PBE0-D3(BJ)//ωB97X-D3(BJ) gives the gas-phase dissociative electron attachment e⁻ + TaCl3(OH) → TaCl2(OH)⁻ (rearranged) + Cl (remark: not checked against measurements) a 0 K thermochemical threshold energy of 3.43 eV. ωB97M-V//ωB97X-D3(BJ) predicts that the gas-phase dissociative ionization e⁻ + SiMe2(SMe) → SiMe2 + SMe⁺ (rearranged) + 2 e⁻ (remark: not checked against measurements) has a 0 K thermochemical threshold energy of 10.42 eV. PBE0-D3(BJ)//ωB97X-D3(BJ) gives the gas-phase dissociative ionization e⁻ + CoCp(vtms) → Co(vtms) + Cp⁺ + 2 e⁻ (vtms: vinyltrimethylsilane) (remark: not checked against measurements; a ground state's spin is unsure) a 0 K thermochemical threshold energy of 12.25 eV. PBE0-D3(BJ)//ωB97X-D3(BJ) gives the gas-phase dissociative electron attachment e⁻ + MnCp(CO)2(CNMe) → Mn(CO)2(CNMe) + Cp⁻ (CNMe: methyl isocyanide) (remark: not checked against measurements; the double hybrid and the other functionals disagree) a 0 K thermochemical threshold energy of 2.48 eV. CCSD(T)//ωB97X-D3(BJ) gives the gas-phase dissociative electron attachment e⁻ + GeCl2(OMe2) → GeCl2⁻ + Me2O (remark: not checked against measurements) a 0 K thermochemical threshold energy of -0.74 eV. CCSD(T)//ωB97X-D3(BJ) gives the gas-phase ion-pair formation e⁻ + SiCl2(NEt2) → SiCl2⁻ + NEt2⁺ (rearranged) + e⁻ (remark: not checked against measurements) a 0 K thermochemical threshold energy of 6.24 eV. PBE0-D3(BJ)//ωB97X-D3(BJ) gives the gas-phase dissociative electron attachment e⁻ + Nb(O)HEt2 → Nb(O)Et2⁻ (rearranged) + H (remark: not checked against measurements; a ground state's spin is unsure) a 0 K thermochemical threshold energy of 2.38 eV. ωB97M-V//ωB97X-D3(BJ) gives the gas-phase dissociative ionization e⁻ + MnCp(CO)(N2) → MnCp(CO)⁺ + N2 + 2 e⁻ (remark: not checked against measurements; a ground state's spin is unsure) a 0 K thermochemical threshold energy of 6.25 eV. r²SCAN-D4//ωB97X-D3(BJ) predicts that the gas-phase dissociative ionization e⁻ + ZnEt(NMe2) → ZnEt + NMe2⁺ (rearranged) + 2 e⁻ (remark: not checked against measurements) has a 0 K thermochemical threshold energy of 8.67 eV. CCSD(T)//ωB97X-D3(BJ) gives the gas-phase dissociative ionization e⁻ + TeMePh → TePh + CH3⁺ + 2 e⁻ (remark: not checked against measurements) a 0 K thermochemical threshold energy of 11.96 eV. CCSD(T)//ωB97X-D3(BJ) predicts that dissociative electron attachment to gas-phase WF4(OH) yielding WF3(OH)⁻ + F (remark: not checked against measurements) has a 0 K thermochemical threshold energy of 3.16 eV. r²SCAN-D4//ωB97X-D3(BJ) predicts that the gas-phase ion-pair formation e⁻ + Mn(OH)(hfac) → Mn(OH)⁺ + hfac⁻ + e⁻ (hfac: hexafluoroacetylacetonato) (remark: not checked against measurements) has a 0 K thermochemical threshold energy of 8.12 eV.